DFT results

1. Al2Cu in I4/mcm, vacancy-assisted Zn migration, Al-site substitutional–vacancy pair, vacancy also on the Al site: optB86b-vdW on r2SCAN geometries (remark: not checked against measurements; activation energies built on it missed their lab check) migration energy in the (110) plane 0.65 eV, upper bound on the migration barrier for three-dimensional diffusion 0.84 eV, highest saddle-point energy for solute jumps, relative to the most stable solute–vacancy pair 0.47 eV